Simulation summary

We ran transition-state theory on r²SCAN+rVV10 on the reaction Si-N + NH3 → Si-NH2 + H-N of one molecule with one Si-N bond in amorphous Si4O5N2 (at one 1.71 Å bond picked as typical, with the attacked Si bonded to 4 N, and the leaving N to 3 Si at angles of 113° and 129° to the bond) (remark: not checked against measurements; a learned potential made the glass; other bonds change too; may be several orders of magnitude too high; rough, as the saddle's unstable mode wasn't resolved; the attacked bond doesn't fully break; no tunnelling or back reaction) and found that its log10 of the rate per bond in s⁻¹ (in equilibrium with the gas at 1 bar, 25 °C) is -33.6.
We ran transition-state theory on r²SCAN+rVV10 on the reaction Ti-O + H2O → Ti-OH + H-O of one molecule with one Ti-O bond in TiSi2O6 glass (scission of one typical 1.79 Å bond, first shell of attacked Ti: 4 O, of departing O: 1 Si + 1 Ti, O-centered angle involving this bond 165°) (remark: not checked against measurements; a learned potential made the glass; other bonds change too; the search is unsure in glasses with a metal; the attacked bond doesn't fully break; counted from a lower form of the glass; no tunnelling or back reaction) and found that its log10 of the rate per bond in s⁻¹ (in equilibrium with the gas at 1 bar, 400 °C) is 1.5 and its log10 of the rate per bond in s⁻¹ (in equilibrium with the gas at 1 bar, 900 °C) is 3.0.
We ran transition-state theory on r²SCAN+rVV10 on the reaction Ca-O + H2O → Ca-OH + H-O of one molecule with one Ca-O bond in amorphous CaMgSi2O6 (at one 2.27 Å bond picked as typical, with the attacked Ca bonded to 6 O, and the leaving O to 1 Si and 2 Ca at angles of 117° and 135° to the bond) (remark: not checked against measurements; a learned potential made the glass; other bonds change too; may be several orders of magnitude too high; the search is unsure in glasses with a metal; the attacked bond doesn't fully break; no tunnelling or back reaction) and found that its log10 of the rate per bond in s⁻¹ (in equilibrium with the gas at 1 bar, 25 °C) is -19.3.
We ran transition-state theory on r²SCAN+rVV10 on the reaction Si-O + H2O → Si-OH + H-O of one molecule with one Si-O bond in Y2Si2O7 glass (at a 1.64 Å scissile bond chosen as representative, where the attacked silicon has 4 O ligands and the leaving oxygen binds 1 Si and 2 Y at 97° and 124° to the bond) (remark: not checked against measurements; a learned potential made the glass; other bonds change too; may be several orders of magnitude too high; the search is unsure in glasses with a metal; the highest of 2 saddles; a higher saddle may lie on the way; no tunnelling or back reaction) and found that its log10 of the rate per bond in s⁻¹ (in equilibrium with the gas at 1 bar, 25 °C) is -21.5.
We ran transition-state theory on r²SCAN+rVV10 on the reaction As-Se + H2O → As-OH + H-Se of one molecule with one As-Se bond in As2Se3 glass (for one 2.52 Å As–Se bond chosen for its low-energy transition state, attacked As coordinated by 3 Se, leaving Se by 2 As, As–Se–As angle 87°) (remark: not checked against measurements; a learned potential made the glass; includes a lasting rearrangement of the glass; no tunnelling or back reaction) and found that its log10 of the rate per bond in s⁻¹ (in equilibrium with the gas at 1 bar, 400 °C) is 1.8 and its log10 of the rate per bond in s⁻¹ (in equilibrium with the gas at 1 bar, 900 °C) is 3.4.
We ran transition-state theory on r²SCAN+rVV10 on the reaction Si-N + NH3 → Si-NH2 + H-N of one molecule with one Si-N bond in a-SiOCN (11 at.% H, Si40O40N18C10H14 supercell) (one typical site, d(Si–N) = 1.77 Å, ∠Si–N–Si = 107° and 122° to this bond, attacked Si coordination 1 O + 2 N + 1 C, leaving N coordination 3 Si) (remark: not checked against measurements; the glass is a bond-switching model; other bonds change too; leaves out any barrier to the bond's final parting; no tunnelling or back reaction) and found that its log10 of the rate per bond in s⁻¹ (in equilibrium with the gas at 1 bar, 400 °C) is -22.2 and its log10 of the rate per bond in s⁻¹ (in equilibrium with the gas at 1 bar, 900 °C) is -10.7.
We ran transition-state theory on r²SCAN+rVV10 on the reaction P=O + H2O → P(OH)-OH of one molecule with one P=O bond in borophosphosilicate glass with three B and two P to 14 Si (modelled as Si28B6P4O75) (at one 1.45 Å bond picked for a low transition state, with the attacked P bonded to 4 O, and the double bond's O to 1 P) (remark: not checked against measurements; the glass is a bond-switching model; other bonds change too; the highest of 2 saddles; rough, as the saddle's unstable mode wasn't resolved; a higher saddle may lie on the way; no tunnelling or back reaction) and found that its log10 of the rate per bond in s⁻¹ (in equilibrium with the gas at 1 bar, 400 °C) is -1.1 and its log10 of the rate per bond in s⁻¹ (in equilibrium with the gas at 1 bar, 900 °C) is 1.3.
When the reaction Si-Si + HF → Si-F + H-Si of one molecule with one Si-Si bond in hydrogenated amorphous silicon (a-Si:H) containing 10% hydrogen (H12Si108 supercell) (one typical bond, r = 2.37 Å, CN = 4 for the attacked Si and 4 for the leaving Si, all neighbors Si, leaving-atom angles to the bond 90°/96°/116°) is calculated with transition-state theory on r²SCAN+rVV10 (remark: not checked against measurements; a learned potential made the glass; some cells of the glass have a lower form; may be several orders of magnitude too high; the highest of 2 saddles; no tunnelling or back reaction), the log10 of the rate per bond in s⁻¹ (in equilibrium with the gas at 1 bar, 25 °C) is -14.1.
When the reaction Si-O + NH3 → Si-NH2 + H-O of one molecule with one Si-O bond in amorphous MgSiO3 (at one 1.56 Å bond picked for a low transition state and for a low product, with the attacked Si bonded to 4 O, and the leaving O to 1 Si and 1 Mg at an angle of 135° to the bond) is calculated with transition-state theory on r²SCAN+rVV10 (remark: not checked against measurements; a learned potential made the glass; other bonds change too; the search is unsure in glasses with a metal; the attacked bond doesn't fully break; a higher saddle may lie on the way; no tunnelling or back reaction), the log10 of the rate per bond in s⁻¹ (in equilibrium with the gas at 1 bar, 400 °C) is 1.7 and the log10 of the rate per bond in s⁻¹ (in equilibrium with the gas at 1 bar, 900 °C) is 3.4.
We ran transition-state theory on r²SCAN+rVV10 on the reaction Si-O + H2O → Si-OH + H-O of one molecule with one Si-O bond in Hf2Si2O5N2 glass (one bond selected for low TS and product energies, r = 1.62 Å, CN(attacked Si) = 3 O + 1 N, CN(leaving O) = 2 Si, angle at the leaving atom 132°) (remark: not checked against measurements; a learned potential made the glass; other bonds change too; the search is unsure in glasses with a metal; rough, as the saddle's unstable mode wasn't resolved; includes a lasting rearrangement of the glass; no tunnelling or back reaction) and found that its log10 of the rate per bond in s⁻¹ (in equilibrium with the gas at 1 bar, 400 °C) is 0.3 and its log10 of the rate per bond in s⁻¹ (in equilibrium with the gas at 1 bar, 900 °C) is 3.6.
When the reaction Si-O + NH3 → Si-NH2 + H-O of one molecule with one Si-O bond in amorphous SiO2 (at one 1.63 Å bond picked for a low transition state, with the attacked Si bonded to 4 O, and the leaving O to 2 Si at an angle of 143° to the bond) is calculated with transition-state theory on r²SCAN+rVV10 (remark: not checked against measurements; a learned potential made the glass; other bonds change too; may be several orders of magnitude too high; no tunnelling or back reaction), the log10 of the rate per bond in s⁻¹ (in equilibrium with the gas at 1 bar, 25 °C) is -2.7.
When the reaction Al-O + NH3 → Al-NH2 + H-O of one molecule with one Al-O bond in amorphous HfAl2O5 (at one 1.82 Å bond picked as typical, with the attacked Al bonded to 5 O, and the leaving O to 3 Al at angles of 98° and 132° to the bond) is calculated with transition-state theory on r²SCAN+rVV10 (remark: not checked against measurements; a learned potential made the glass; other bonds change too; the search is unsure in glasses with a metal; the attacked bond doesn't fully break; no tunnelling or back reaction), the log10 of the rate per bond in s⁻¹ (in equilibrium with the gas at 1 bar, 400 °C) is -17.8 and the log10 of the rate per bond in s⁻¹ (in equilibrium with the gas at 1 bar, 900 °C) is -8.5.
We ran transition-state theory on r²SCAN+rVV10 on the reaction Si-O + H2O → Si-OH + H-O of one molecule with one Si-O bond in amorphous Na2Si2O5 (at one 1.67 Å bond picked for a low product, with the attacked Si bonded to 4 O, and the leaving O to 2 Si and 1 Na at angles of 92° and 150° to the bond) (remark: not checked against measurements; a learned potential made the glass; other bonds change too; the search is unsure in glasses with a metal; rough, as the saddle's unstable mode wasn't resolved; no tunnelling or back reaction) and found that its log10 of the rate per bond in s⁻¹ (in equilibrium with the gas at 1 bar, 400 °C) is -0.5 and its log10 of the rate per bond in s⁻¹ (in equilibrium with the gas at 1 bar, 900 °C) is 1.6.
We ran transition-state theory on r²SCAN+rVV10 on the reaction Al-O + NH3 → Al-NH2 + H-O of one molecule with one Al-O bond in Zr2Al2O7 glass (single site chosen for a low-energy product: bond length 1.79 Å, Al under attack bound to 4 O, departing O bound to 2 Al and 1 Zr with angles of 112° and 135° to that bond) (remark: not checked against measurements; a learned potential made the glass; other bonds change too; may be several orders of magnitude too high; the search is unsure in glasses with a metal; rough, as the saddle's unstable mode wasn't resolved; the attacked bond doesn't fully break; no tunnelling or back reaction) and found that its log10 of the rate per bond in s⁻¹ (in equilibrium with the gas at 1 bar, 25 °C) is -28.8.
We ran transition-state theory on r²SCAN+rVV10 on the reaction Si-N + H2S → Si-SH + H-N of one molecule with one Si-N bond in hydrogenated a-SiCN containing 39 atom % H (Si36N22C28H54 supercell) (one typical site, d(Si–N) = 1.81 Å, ∠Si–N–Si = 109° and 123° to this bond, attacked Si coordination 1 H + 1 N + 2 C, leaving N coordination 3 Si) (remark: not checked against measurements; the glass is a bond-switching model; includes a lasting rearrangement of the glass; no tunnelling or back reaction) and found that its log10 of the rate per bond in s⁻¹ (in equilibrium with the gas at 1 bar, 400 °C) is -4.1 and its log10 of the rate per bond in s⁻¹ (in equilibrium with the gas at 1 bar, 900 °C) is 0.1.
We ran transition-state theory on r²SCAN+rVV10 on the reaction La-O + NH3 → La-NH2 + H-O of one molecule with one La-O bond in LaAlO3 glass (at one 2.37 Å bond picked for a low product, with the attacked La bonded to 6 O, and the leaving O to 4 La at angles of 96°, 115° and 138° to the bond) (remark: not checked against measurements; a learned potential made the glass; other bonds change too; the search is unsure in glasses with a metal; the attacked bond doesn't fully break; no tunnelling or back reaction) and found that its log10 of the rate per bond in s⁻¹ (in equilibrium with the gas at 1 bar, 400 °C) is -2.3 and its log10 of the rate per bond in s⁻¹ (in equilibrium with the gas at 1 bar, 900 °C) is 0.6.
When the reaction B-N + NH3 → B-NH2 + H-N of one molecule with one B-N bond in amorphous SiBCN with 8% H (modelled as Si28B24N54C8H10) (at one 1.58 Å bond picked as typical, with the attacked B bonded to 3 N, and the leaving N to 3 B and 1 Si at angles of 103°, 106° and 136° to the bond) is calculated with transition-state theory on r²SCAN+rVV10 (remark: not checked against measurements; the glass is a bond-switching model; other bonds change too; this glass's gap and easiest reactions may be those of defects; may be several orders of magnitude too high; no tunnelling or back reaction), the log10 of the rate per bond in s⁻¹ (in equilibrium with the gas at 1 bar, 25 °C) is -27.3.
When the reaction Al-O + H2 → Al-H + H-O of one molecule with one Al-O bond in Al2O3 glass (one 1.83 Å bond screened for low saddle-point and product energies, nearest neighbours 5 O for the attacked Al and 3 Al for the leaving O, whose remaining bonds lie 118° and 148° from this one) is calculated with transition-state theory on r²SCAN+rVV10 (remark: not checked against measurements; a learned potential made the glass; other bonds change too; may be several orders of magnitude too high; the search is unsure in glasses with a metal; includes a lasting rearrangement of the glass; no tunnelling or back reaction), the log10 of the rate per bond in s⁻¹ (in equilibrium with the gas at 1 bar, 25 °C) is -4.1.
We ran transition-state theory on r²SCAN+rVV10 on the reaction Si-C + NH3 → Si-NH2 + H-C of one molecule with one Si-C bond in hydrogenated amorphous silicon carbonitride (SiCN:H) with 21% H (modelled as Si46N32C26H28) (at one 1.9 Å bond picked as typical, with the attacked Si bonded to 2 N and 2 C, and the leaving C to 2 H and 2 Si at angles of 107°, 110° and 112° to the bond) (remark: not checked against measurements; the glass is a bond-switching model; other bonds change too; this glass's gap and easiest reactions may be those of defects; the highest of 2 saddles; a higher saddle may lie on the way; no tunnelling or back reaction) and found that its log10 of the rate per bond in s⁻¹ (in equilibrium with the gas at 1 bar, 400 °C) is -15.2 and its log10 of the rate per bond in s⁻¹ (in equilibrium with the gas at 1 bar, 900 °C) is -6.8.
We ran transition-state theory on r²SCAN+rVV10 on the reaction Si-O + NH3 → Si-NH2 + H-O of one molecule with one Si-O bond in amorphous silicon oxycarbide with 9% C and no H (modelled as Si42C10O64) (at one 1.67 Å bond picked for a low transition state, with the attacked Si bonded to 4 O, and the leaving O to 2 Si at an angle of 158° to the bond) (remark: not checked against measurements; the glass is a bond-switching model; other bonds change too; no tunnelling or back reaction) and found that its log10 of the rate per bond in s⁻¹ (in equilibrium with the gas at 1 bar, 400 °C) is 7.0 and its log10 of the rate per bond in s⁻¹ (in equilibrium with the gas at 1 bar, 900 °C) is 6.5.
When the reaction Si-OH + HF → Si-F + H2O of one molecule with one Si-OH bond in amorphous SiO2 with one OH group to six Si (modelled as Si36O75H6) (at one 1.62 Å bond picked for a low transition state, with the attacked Si bonded to 4 O, and the leaving O to 1 H and 1 Si at an angle of 122° to the bond) is calculated with transition-state theory on r²SCAN+rVV10 (remark: not checked against measurements; the glass is a bond-switching model; the highest of 2 saddles; counted from a lower form of the glass; no tunnelling or back reaction), the log10 of the rate per bond in s⁻¹ (in equilibrium with the gas at 1 bar, 400 °C) is 2.0 and the log10 of the rate per bond in s⁻¹ (in equilibrium with the gas at 1 bar, 900 °C) is 3.3.
We ran transition-state theory on r²SCAN+rVV10 on the reaction Hf-O + H2 → Hf-H + H-O of one molecule with one Hf-O bond in HfO2 glass (one bond chosen as representative, 2.2 Å long, coordination 8 O at the attacked Hf and 3 Hf at the leaving O, angles to the bond at that O 103° and 144°) (remark: not checked against measurements; a learned potential made the glass; other bonds change too; the search is unsure in glasses with a metal; rough, as the saddle's unstable mode wasn't resolved; the attacked bond doesn't fully break; a higher saddle may lie on the way; no tunnelling or back reaction) and found that its log10 of the rate per bond in s⁻¹ (in equilibrium with the gas at 1 bar, 400 °C) is -14.6 and its log10 of the rate per bond in s⁻¹ (in equilibrium with the gas at 1 bar, 900 °C) is -6.0.
We ran transition-state theory on r²SCAN+rVV10 on the reaction Si-N + NH3 → Si-NH2 + H-N of one molecule with one Si-N bond in amorphous Si3N4 (at one 1.8 Å bond picked for a low transition state, with the attacked Si bonded to 4 N, and the leaving N to 3 Si at angles of 114° and 115° to the bond) (remark: not checked against measurements; a learned potential made the glass; other bonds change too; the attacked bond doesn't fully break; no tunnelling or back reaction) and found that its log10 of the rate per bond in s⁻¹ (in equilibrium with the gas at 1 bar, 400 °C) is -2.8 and its log10 of the rate per bond in s⁻¹ (in equilibrium with the gas at 1 bar, 900 °C) is 0.2.
When the reaction Al-O + H2O → Al-OH + H-O of one molecule with one Al-O bond in Al3O3N glass (one site chosen for a low TS energy: bond length 1.74 Å, Al under attack bound to 3 O and 1 N, departing O bound to 3 Al at 117° and 126° from the bond) is calculated with transition-state theory on r²SCAN+rVV10 (remark: not checked against measurements; a learned potential made the glass; other bonds change too; the search is unsure in glasses with a metal; the attacked bond doesn't fully break; no tunnelling or back reaction), the log10 of the rate per bond in s⁻¹ (in equilibrium with the gas at 1 bar, 400 °C) is 2.5 and the log10 of the rate per bond in s⁻¹ (in equilibrium with the gas at 1 bar, 900 °C) is 3.4.
We ran transition-state theory on r²SCAN+rVV10 on the reaction Al-O + H2O → Al-OH + H-O of one molecule with one Al-O bond in Al2SiO5 glass (one bond chosen as representative, 1.81 Å long, coordination 4 O at the attacked Al and 3 Al at the leaving O, angles to the bond at that O 110° and 115°) (remark: not checked against measurements; a learned potential made the glass; other bonds change too; may be several orders of magnitude too high; the search is unsure in glasses with a metal; the attacked bond doesn't fully break; no tunnelling or back reaction) and found that its log10 of the rate per bond in s⁻¹ (in equilibrium with the gas at 1 bar, 25 °C) is -22.9.
When the reaction Si-N + CH3OH → Si-OCH3 + H-N of one molecule with one Si-N bond in amorphous SiN:H containing 20 at.% hydrogen (modeled as Si44N62H26) (one bond chosen as representative, 1.76 Å long, coordination 4 N at the attacked Si and 3 Si at the leaving N, angles to the bond at that N 120° and 122°) is calculated with transition-state theory on r²SCAN+rVV10 (remark: not checked against measurements; the glass is a bond-switching model; other bonds change too; may be several orders of magnitude too high; the highest of 2 saddles; rough, as the saddle's unstable mode wasn't resolved; the attacked bond doesn't fully break; includes a lasting rearrangement of the glass; a higher saddle may lie on the way; no tunnelling or back reaction), the log10 of the rate per bond in s⁻¹ (in equilibrium with the gas at 1 bar, 25 °C) is -53.5.